DFT results

Formula; System; Method; Remark; Monolayer thickness (top atom of the uncoated surface to top atom of the molecules, excluding H) [Å]
bare Ni(111); ordered monolayer of the phosphonic acid C18H39O3P (R-PO(OH)2 → RPO3* + H2, R = octadecyl), 3.85 molecules per nm², 1 per cell; rev-vdW-DF2; this kind of calculation missed its lab check; 18.8
hydroxylated rutile SnO2(110), with 4.7 terminal OH and 4.7 bridging OH per nm²; ordered monolayer of the silanetriol C8H20O3Si (O-H* + R-Si(OH)3 → O-Si(OH)2R* + H2O, R = octyl), packing density 4.66 molecules/nm², 2 per supercell; rev-vdW-DF2; "this kind of calculation missed its lab check; sensitive to the slab's thickness; the silanes aren't cross-linked"; 11.3
bare Al(111); ordered monolayer of the amine C6H7N (R-NH2 → RNH2*, R = phenyl), 4.84 molecules per nm², 2 per cell; rev-vdW-DF2; "this kind of calculation missed its lab check; not every molecule is bonded to the surface"; 6.5
uncoated GaN(10-10) substrate; ordered monolayer of the carboxylic acid C12H24O3 (R-COOH → RCOO* + H*, R = 11-hydroxyundecyl, H* on a surface anion), packing density 4.06 molecules/nm², 2 per supercell; rev-vdW-DF2; this kind of calculation missed its lab check; 13.4
pristine (-111) facet of monoclinic-phase ZrO2; ordered monolayer of the phosphonic acid C11H23O3P (R-PO(OH)2 → RPO3H* + H*, R = undec-10-enyl, H* on a surface anion), packing density 2.25 molecules/nm², 1 per supercell; rev-vdW-DF2; "this kind of calculation missed its lab check; protons moved, so the layer isn't quite the equation's product"; 8.2
clean rutile TiO2 (110) surface; ordered monolayer of the carboxylic acid C12H24O3 (R-COOH → RCOO* + H*, R = 11-hydroxyundecyl, H* on a surface anion), packing density 3.49 molecules/nm², 2 per supercell; rev-vdW-DF2; "this kind of calculation missed its lab check; sensitive to the slab's thickness"; 11.0
bare tetragonal W2N(001), of the β-Mo2N type; ordered monolayer of the thiol C12H26S (R-SH → RS* + ½ H2, R = dodecyl), packing density 5.46 molecules/nm², 1 per supercell; rev-vdW-DF2; this kind of calculation missed its lab check; 15.9
clean silver (111) surface; ordered monolayer of the carboxylic acid C12H25NO2 (R-COOH → RCOO* + ½ H2, R = 11-aminoundecyl), packing density 5.56 molecules/nm², 2 per supercell; rev-vdW-DF2; this kind of calculation missed its lab check; 16.2
uncoated NiAl(110) substrate; ordered monolayer of the phosphonic acid C18H39O3P (R-PO(OH)2 → RPO3H* + ½ H2, R = octadecyl), packing density 4.33 molecules/nm², 1 per supercell; rev-vdW-DF2; this kind of calculation missed its lab check; 21.1
clean gold (111) surface; ordered monolayer of the phosphonic acid C10H6F17O3P (R-PO(OH)2 → RPO3* + H2, R = 1H,1H,2H,2H-perfluorodecyl), packing density 3.43 molecules/nm², 1 per supercell; rev-vdW-DF2; "this kind of calculation missed its lab check; without the herringbone reconstruction"; 15.1
clean copper (110) surface; ordered monolayer of the thiol C4H10S (R-SH → RS* + ½ H2, R = butyl), packing density 3.72 molecules/nm², 1 per supercell; rev-vdW-DF2; "this kind of calculation missed its lab check; without the metal adatoms that real thiolates bind"; 4.8
bare (1-102) surface of α-Al2O3; ordered monolayer of the thiol C18H38S (R-SH → RS* + H*, R = octadecyl, H* on a surface anion), packing density 4.11 molecules/nm², 1 per supercell; rev-vdW-DF2; this kind of calculation missed its lab check; 17.7
bare Pt(111); ordered monolayer of the sulfonic acid C6H6O3S (R-SO3H → RSO3* + ½ H2, R = phenyl), 3.75 molecules per nm², 1 per cell; rev-vdW-DF2; "this kind of calculation missed its lab check; includes a rearrangement of the surface"; 7.3
bare Pd(111); ordered monolayer of the phosphonic acid C10H6F17O3P (R-PO(OH)2 → RPO3H* + ½ H2, R = 1H,1H,2H,2H-perfluorodecyl), 3.81 molecules per nm², 1 per cell; rev-vdW-DF2; "this kind of calculation missed its lab check; r2SCAN+rVV10's magnetism here may be an artefact"; 15.4
clean iridium (111) surface; ordered monolayer of the alkyne C10H18 (R-C≡CH → RCC* + ½ H2, R = octyl), packing density 5.24 molecules/nm², 1 per supercell; rev-vdW-DF2; this kind of calculation missed its lab check; 12.2
bare Ti(0001); ordered monolayer of the thiol C6H6S (R-SH → RS* + ½ H2, R = phenyl), 3.37 molecules per nm², 1 per cell; rev-vdW-DF2; "this kind of calculation missed its lab check; r2SCAN+rVV10's magnetism here may be an artefact; a ring has leant over, and binds through its carbons; without spin, though the layer may be magnetic"; 4.1